Compound, Space group, Theory, Remark, Result, lab value
Mn8Co13Sb8, "I-4m2, tetragonal", r2SCAN, -, V/N 14.2 Å3/atom, -
(213) B2SO6 surface, "I4/m, tetragonal", r2SCAN+rVV10, -, specific surface energy 0.13 J/m², -
TaO(AsO4), "Cmc21, orthorhombic", HSE06, -, computed direct band gap 4.96 eV; mass per unit volume 5.04 g/cm^3; formation energy with respect to competing phases -83 meV atom⁻¹, -
monoclinic WO2, -, r2SCAN+U, -, mass per unit volume 10.56 g/cm^3, "density 10.8 g/cm³ (monoclinic, 298 K)"
Bi12TiO20, I23, r2SCAN, -, modulus of rigidity 32 GPa; elastic modulus 81 GPa, -
KZr2SbTe2, "P-3m1, trigonal", r2SCAN+rVV10, -, magnetization M 0.00 μB/atom, -
PrNi4Cd, "F-43m, cubic", r2SCAN, 4f moments left out, magnetization M 0.12 μB/atom, -
MgZnAl2GeTe3, "Pc, monoclinic", "HSE06 with spin-orbit coupling where it matters, at 300 K", -, HSE06 hole DOS mass 0.58 m_0, -
K2Li4SrGe24P24, P4/m, r2SCAN, -, modulus of rigidity 20 GPa; elastic modulus 48 GPa, -
(112) TiAl2Si surface, "Pmma, orthorhombic", r2SCAN, -, work function φ 4.20 eV, -
Hf3Be5Si, "P-6m2, hexagonal", r2SCAN, -, modulus of rigidity 123 GPa; elastic modulus 285 GPa, -
PdSc24Te11S24, "Pmmm, orthorhombic", HSEsol, -, mass per unit volume 3.85 g/cm^3, -